Within ωB97M-V//ωB97X-D3(BJ), gaseous Cu(acac)(NCMe) (name: (acetonitrile)(acetylacetonato)copper) (remark: not checked against measurements; the ion is at best metastable) is found to have a vertical detachment energy of the anion of 1.09 eV.
gaseous RhF2(NH2) (name: amidodifluororhodium) was studied in B2GP-PLYP-D3(BJ)//ωB97X-D3(BJ) (remark: not checked against measurements), where its vertical detachment energy of the anion equals 3.30 eV.
gaseous pyrazine was studied in PBE0-D3(BJ)//ωB97X-D3(BJ) (remark: not checked against measurements; more diffuse functions might bind the anion more; the ion is at best metastable), where its vertical detachment energy of the anion equals 0.17 eV.
gaseous PdH2 (name: palladium dihydride) was studied in B2GP-PLYP-D3(BJ)//ωB97X-D3(BJ) (remark: not checked against measurements), where its vertical detachment energy of the anion equals 2.69 eV.
gaseous IrBr4 (name: iridium tetrabromide) was studied in r2SCAN-D4//ωB97X-D3(BJ) (remark: not checked against measurements), where its vertical detachment energy of the anion equals 4.07 eV.
gaseous CoCl2(NH2) (name: amidodichlorocobalt) was studied in ωB97M-V//ωB97X-D3(BJ) (remark: not checked against measurements; not a one-electron transition, so may not be a spectrum's first strong band), where its vertical detachment energy of the anion equals 3.91 eV.
Within CCSD(T)//ωB97X-D3(BJ), gaseous TiF(OH)3 (name: fluorotrihydroxotitanium) (remark: not checked against measurements; a large triples correction) is found to have a vertical detachment energy of the anion of 1.50 eV.
gaseous RhHCl (name: chlorohydridorhodium) was studied in B2GP-PLYP-D3(BJ)//ωB97X-D3(BJ) (remark: not checked against measurements; not a one-electron transition, so may not be a spectrum's first strong band), where its vertical detachment energy of the anion equals 3.10 eV.
Within r2SCAN-D4//ωB97X-D3(BJ), gaseous Zr(MeCp) (name: (methylcyclopentadienyl)zirconium) (remark: not checked against measurements) is found to have a vertical detachment energy of the anion of 0.63 eV.
gaseous CrO2(OH) (name: hydroxodioxochromium) was studied in PBE0-D3(BJ)//ωB97X-D3(BJ) (remark: not checked against measurements), where its vertical detachment energy of the anion equals 3.13 eV.
gaseous RhCp(PMe3) (name: (cyclopentadienyl)(trimethylphosphine)rhodium) was studied in PBE0-D3(BJ)//ωB97X-D3(BJ) (remark: not checked against measurements), where its vertical detachment energy of the anion equals 0.90 eV.
Within ωB97M-V//ωB97X-D3(BJ), gaseous Zr(OiPr)2 (name: diisopropoxozirconium) (remark: not checked against measurements) is found to have a vertical detachment energy of the anion of 0.83 eV.